Calculated properties

PBE0-D3(BJ)//ωB97X-D3(BJ) run on exchange reaction SiH2(CH3)2(g) + AlH3(g) → SiH3CH3(g) + AlH2(CH3)(g) (remark: not checked against measurements) finished: H(products) − H(reactants) at 298 K = -1.4 kJ mol⁻¹
HISS + one-dimensional multiphonon theory with HSE06 coupling run on rutile O2Sn in P42/mnm, Sn-site Mg, net spin 1 μB at charge -1 and 0 μB at charge -2 (remark: other routes probably dominate; such values missed their lab check badly, and real capture can be far faster) finished: σn (direct multiphonon, 300 K, q = -1) = 3.7e-22 cm²
RPBE on rescaled r2SCAN geometries run on Mo3Si in Pm-3n, free-standing 0.64 nm diameter [110] nanowire, 15 atoms per repeat, as Mo11Si4 (remark: functionals differ widely on its moments; its moments gain little, and may vanish with more k-points) finished: highest atom-resolved magnetic moment = 0.00 μ_B
r2SCAN+rVV10//rev-vdW-DF2 run on CHOH adsorbed on Ru(0001) precovered with 1.3 chd per nm², 1.59 nm² cell, chd: 1,3-cyclohexadiene (remark: the same calculation in rev-vdW-DF2 missed its lab check on clean surfaces; an adsorbed state may be short-lived; the search may have missed a lower arrangement of the layer) finished: formation energy E_f with respect to gaseous CH4, H2O and H2 = 1.20 eV
rev-vdW-DF2 run on solid Cr(tBu-amd)2(C4H6N3) (C4H6N3 has SMILES Cc1n[n-]c(C)n1), molecular crystal, space group C2/c, 2 formula units per primitive cell finished: mean bond length ⟨d(Cr–N)⟩ = 2.045 angstrom, min. intermol. N-H dist. = 2.59 angstrom, min. intermol. C-H dist. = 2.77 angstrom, closest intermolecular H···H contact = 2.21 angstrom
r2SCAN ΔSCF run on glassy In2O3, nearest metal to an H on metal at an O vacancy holding one H (charge +1) (remark: not checked against measurements; a learned potential made the glass; some sites include a lasting rearrangement of the glass) finished: 1σ of the In 3d CLS (N = 21 sites with In as that atom) = 0.21 eV
r2SCAN run on a-In-Zn-O (cation ratio In:Zn = 1:3), O atom (bonded to 2 In and 2 Zn; 2.19 Å from the defect) at an O vacancy (charge +2; the missing O was bonded to 1 In and 4 Zn; nearest metals Zn at 2.0 Å, Zn at 2.1 Å, Zn at 2.3 Å, In at 2.4 Å and Zn at 3.0 Å) (remark: such values missed their lab check; a learned potential made the glass; includes a lasting rearrangement of the glass) finished: C_Q (e²qQ/h) of ¹⁷O = 1.42 MHz, quadrupolar asymmetry = 0.57
r2SCAN on HSE06 geometries run on alpha-quartz SiO2 in P3221, Re on Si's site, charge +2, spin 1/2, about C2 symmetry, nucleus: Si with 4 O at 1.58 to 1.72 Å, 3.27 Å from the atom with the most spin, mean of 2 alike (remark: the isotropic part lacks core polarization) finished: Si-29 contact hyperfine constant = -12.0 MHz, ²⁹Si anisotropic hyperfine parameter b (with A∥ = a + 2b) = -1.51 MHz
HSE06 on r2SCAN+rVV10 geometries run on zincblende ZnS with 25% Cd cation substitution, stress-free, one quasi-random Zn36Cd12S48 cell (remark: not checked against measurements) finished: energy above the wurtzite phase = -0.3 meV per formula unit
r2SCAN run on amorphous In-Ga-Zn-O (In:Ga:Zn = 1:4:1), Ga atom (bonded to 5 O; 2.83 Å from the defect) at interstitial H (charge +1; as a hydroxyl; nearest metals Zn at 2.5 Å, Ga at 2.6 Å, In at 2.6 Å, Ga at 2.8 Å and Ga at 2.8 Å) (remark: not checked against measurements; a learned potential made the glass; includes a lasting rearrangement of the glass; without the cell's charged background, about 0.2 eV higher per unit of positive charge; with the core hole its sign may differ) finished: initial-state Ga 1s core-level binding energy shift relative to the Ga average in the defect-free film = -0.32 eV, initial-state contribution to the Ga 1s binding energy shift, referenced to the same atom with no defect present = -0.19 eV
HSE06 run on nitrogen dangling bond with three Ga neighbours plus an added F atom, near the interface of SiO2 grown on the polar faces of GaN, 1.1 Å into the GaN from interface 2, the N face, (000-1), of GaN against SiO2 (remark: one site in one model; the passivant doesn't stay bonded at the defect; the defect moves or rebonds away from this site) finished: net spin magnetic moment in charge state -1 = 1 μ_B, distance from the F atom to its nearest bonded neighbor, Si, in the -1 charge state = 1.780 angstrom, IAO charge of the F atom, charge state -1 = -0.53 e, Hirshfeld spin moment of the N atom carrying the most spin, charge state -1 = 0.76 μ_B
r2SCAN run on a-In-Zn-O (cation ratio In:Zn = 1:1), O atom (bonded to 1 In and 3 Zn; 2.67 Å from the defect) at an O vacancy holding two H (charge 0; as two H on metals; the missing O was bonded to 3 In; nearest metals In at 1.9 Å, In at 2.3 Å, In at 2.4 Å, Zn at 3.2 Å and Zn at 3.3 Å) (remark: such values missed their lab check; a learned potential made the glass; includes a lasting rearrangement of the glass) finished: C_Q (e²qQ/h) of ¹⁷O = 1.16 MHz, quadrupolar asymmetry = 0.40
r2SCAN molecular dynamics run on initially bare β-Si3N4(10-10), then modified (2 N replaced by 3 O: 0.8 per nm²), recoil ejection of Si from the surface, kick along the outward normal to the Si atom, which has 3 Si-N and 1 Si-O bonds to the surface and lies 2.20 Å below the highest atom, 1.32 nm² cell at 0 K, one trajectory after a recoil of 22.26 eV finished: net upward shift of the silicon atom 4.44 fs into the trajectory = 0.54 angstrom, net upward shift of the silicon atom 9.16 fs into the trajectory = 1.07 angstrom, net upward shift of the silicon atom 13.32 fs into the trajectory = 1.52 angstrom, net upward shift of the silicon atom 18.73 fs into the trajectory = 2.06 angstrom, net upward shift of the silicon atom 23.74 fs into the trajectory = 2.50 angstrom, net upward shift of the silicon atom 30.65 fs into the trajectory = 3.03 angstrom
PBEsol run on polar o-ZrO2 co-doped with cation-site La (3.12%) and anion-site H (1.56%), stress-free, one quasi-random Zr31LaO63H cell, uniform polarization reversal with oxygen crossing the cation planes, through Pbcm (remark: not checked against measurements) finished: ferroelectric switching barrier = 133.4 meV per formula unit, energy of the polarization-reversed state with respect to the starting state, for a fixed dopant arrangement = -0.1 meV per formula unit, switched charge density along c divided by two (Ps) = 65.9 μC cm⁻²
HSE06 on r2SCAN geometries run on a-In-Ga-O (cation ratio In:Ga = 1:1), O atom (bonded to 2 In and 2 Ga; 2.54 Å from the defect) at an O vacancy with one H 4.3 Å away (charge -1; as H on metal; the missing O was bonded to 1 In and 2 Ga; the metals nearest to the vacant site are Ga at 1.6 Å, Ga at 1.7 Å, In at 1.8 Å, Ga at 2.7 Å and Ga at 4.2 Å) (remark: such values missed their lab check; a learned potential made the glass; metals trap two of the electrons, and in HSE06 such forms are almost never as stable as charge +1; the sign means little, as η is near 1) finished: C_Q (e²qQ/h) of ¹⁷O = -2.68 MHz
PBEsol ΔSCF on r2SCAN+rVV10 geometries run on AlN(0001) with 0.75 F per top-layer Al atom, surface Al atom (bonded to 3 N, and to C of the adsorbate; 1.6 Å below the adsorbate-free surface's top heavy atom) beside reacted InMe3 (split into C2H6In (on Al and F) and CH3 (on Al)), coverage 1.00 per nm² (remark: its lab check passed, but had no case like this; the slab has an unscreened polarization field; the slab's own field lowers the top's lines by roughly 0.55 eV against the substrate's; its calibration, in a metal, may not carry over; other products may be lower) finished: BE(Al 2p3/2) relative to E_vac of the surface prior to adsorption (single-line experimental calibration) = 79.03 eV
LDA run on vacancy-compensated In-doped Pca2₁ ZrO2, In on 6.25% of cation sites and vacancies on 1.56% of O sites, (001) film at 0% biaxial strain, one quasi-random Zr30In2O63 cell, uniform polarization reversal with oxygen crossing the cation planes, through Pbcm (remark: not checked against measurements) finished: ferroelectric switching barrier = 148.7 meV per formula unit, energy of the polarization-reversed state with respect to the starting state, for a fixed dopant arrangement = 11.9 meV per formula unit, switched charge density along c divided by two (Ps) = 67.1 μC cm⁻²
harmonic transition-state theory on optB88-vdW//rev-vdW-DF2 run on reaction C2* → 2 C* on Al/Co-terminated CoAl(110) precovered with 14.3 Al per nm², 0.91 nm² cell (remark: the same calculation in rev-vdW-DF2 missed its lab check on clean surfaces' barriers; the surface itself rearranges; the barrier may be too high, as the path starts above the reactants' lowest state) finished: log10 of the reverse reaction rate per site in s⁻¹ at unit coverages and 300 °C = -3.2
r2SCAN on r2SCAN+rVV10 geometries run on hydrogenated amorphous silicon (a-Si:H) containing 10% hydrogen (H12Si108 supercell), one Kr atom, at one cell's lowest site, centred 2.16 Å from the nearest atom of the undisturbed glass, closest contact Kr to H 2.54 Å (remark: not checked against measurements; a learned potential made the glass) finished: gas insertion energy E_ins (w.r.t. the free gas, negative for binding) = 0.59 eV
r2SCAN+rVV10 run on a single Rh adatom on Os(0001) finished: distance to the closest Os atom at the transition state for the easiest surface hop = 2.43 angstrom, adatom z coordinate at the saddle point of the easiest hop, with the clean surface's topmost atom at z = 0 = 1.97 angstrom, QTAIM (Bader) charge at the saddle point of the lowest-barrier hop = -0.09 e, unsigned Hirshfeld spin moment of the adatom in the transition state for the easiest hop = 0.63 μ_B
TASK on r2SCAN+rVV10 geometries run on (001)-oriented polar orthorhombic Hf0.5Zr0.5O2 (space group Pca2_1) between short-circuited (110)-oriented molybdenum electrodes, 8 cation planes thick, ordered alloy, bcc Mo strained to fit the film, abrupt single-domain model, polarization counted from cubic fluorite, with Sr in place of all the outermost cations and 1 O removed for each outermost cation at its top interface, polarized away from the top interface (remark: the same calculation in HSE06 missed its lab check) finished: EC − EF at the interface that the polarisation points away from = 2.54 eV, n-type SBH (polarization into the interface) = 1.82 eV, hole barrier Φh at the interface with negative bound polarization charge = 2.81 eV, hole injection barrier at the electrode to which the polarization points = 3.52 eV
HSE06 run on corundum (Al2O3), N–Si defect pair (N_O–Si_Al), in its lowest form at each charge (remark: not checked against measurements) finished: ΔEf (q = 0) at a hydrostatic volume change ΔV/V0 = -1.5% = -23 meV, ΔEf (q = 0) at a hydrostatic volume change ΔV/V0 = +1.5% = 22 meV, change in defect formation energy at -2% biaxial strain in the (001) plane for charge state 0 = -39 meV, change in defect formation energy at +2% biaxial strain in the (001) plane for charge state 0 = 46 meV, change in defect formation energy at -1% strain under uniaxial stress along [100] for charge state 0, most favorable orientation = -20 meV, change in defect formation energy at +1% strain under uniaxial stress along [100] for charge state 0, most favorable orientation = -2 meV
r2SCAN run on N5Ta4 in I4/m, N-site Bi, the lowest of the inequivalent sites, rich limits set by the pure elements or spontaneous vacancies, ignoring other compounds (remark: not checked against measurements) finished: heat of solution of bulk bismuth at the Ta-rich limit = 7.02 eV, heat of solution of bulk bismuth at the N-rich limit = 8.59 eV
RPBE on r2SCAN+rVV10 geometries run on (001)-oriented polar orthorhombic ZrO2 (space group Pca2_1) between short-circuited (110)-oriented tantalum electrodes, 8 cation planes thick, bcc Ta strained to fit the film, abrupt single-domain model, polarization counted from cubic fluorite (remark: not checked against measurements) finished: electric field across the film thickness (negative when opposing the polarisation) = 2.6 MV/cm